Computed values

Crystal, Space group, Case, Functional, Remark, Result
(110) ordered TiGa0.5Al0.5 surface, "P4/mmm, No. 123", 4.0 Å thick film, DFT-PBEsol, doubtful: it includes the strain energy of another functional's geometry, surface energy γ 1.8 J/m2
ordered In0.6Al0.4As, "Imm2, No. 44", -, PBE+D3, doubtful: it includes the strain energy of another functional's geometry, E_f -0.3 eV/atom
IrRuNa4O6, "C2, No. 5", -, DFT-PBE, doubtful: the gap is so narrow that the bands may be inverted, hole effective mass (harmonic mean over directions) 2.116 m₀
Mo4S7Se, Pm, "neutral S vacancy (site 5 of 7), 24-atom cell", HSE06@PBE, -, theoretical largest spacing between adjacent energy levels near the Fermi level 0.681 eV; theoretical E_gap (HOMO-LUMO) 0.681 eV
TiHf2CN2, "P3m1, No. 156", "F_{C}, 1/4 substitution", vdW-DF2, -, density of states within about 0.4 eV of the Fermi energy 0.348 states/eV per atom
(001) PdHfSi surface, "Pnma, No. 62", 7.5 Å thick film, DFT-PBEsol, -, ⟨dNN⟩ 2.543 Å; slab thickness d between the centres of the outermost atoms 6.066 Å; shortest interatomic contact 2.448 Å
Cs2GeCl6, "Fm-3m, No. 225", -, LAK, -, theoretical band-gap energy 2.7 eV
ZnTe, -, "Se_{Te}, 1/16 substitution", AM05, doubtful: it includes the strain energy of another functional's geometry, substitution energy E_sub -0.5 eV
ScGaAl6N8, P1, -, DFT-r2SCAN, -, effective mass of electrons 0.31 m₀
ScAlO3, R3c, "neutral H interstitial, 70-atom cell, from the pure elements", DFT-PBEsol, -, formation energy 3.1 eV
(11-20) GaCuSSe surface, "P3m1, No. 156", 3.9 Å thick film, DFT-PBE, -, ⟨dNN⟩ 2.286 Å; slab thickness d between the centres of the outermost atoms 2.789 Å; shortest interatomic contact 2.263 Å
In6Al, -, "(100) film, about 12 Å thick", DFT-r2SCAN, -, electron work function 4.0 eV
(001) Ge surface, -, H-capped slab of thickness 8.5 Å, DFT-PBEsol, -, EA 3.6 eV
Mo3S4Se2, "Cm, No. 8", "two-dimensional crystal, 1 ML", PBE+D3(BJ), -, ⟨dNN⟩ 2.427 Å; geometric thickness (center to center of the outermost atoms) 3.489 Å; lattice constant a 3.195 Å; b 16.57 Å
Li2BiNbO6, R-3, "(11-20) surface, 7.9 Å film", DFT-r2SCAN, -, VBM depth below vacuum 7.4 eV
(110) Cu2AgPt surface, "Pmm2, No. 25", 4.4 Å thick film, WC, doubtful: it includes the strain energy of another functional's geometry, surface energy γ 1.7 J/m2